First-principles data

NaTlO [#186], +0.5% biaxial strain in the (0001) plane by PBEsol (remark: without LO-TO splitting) → maximum zone-center phonon frequency (no LO-TO splitting) 416 cm^-1